According to PBE, a neutral phosphorus-on-silicon antisite (PSi) in Cs<sub>2</sub>SiAsP (Ima2, orthorhombic) (supercell size: 30 atoms) has a net spin magnetic moment per cell of 0.995 μB and a highest spin moment of any atom of 0.237 μB.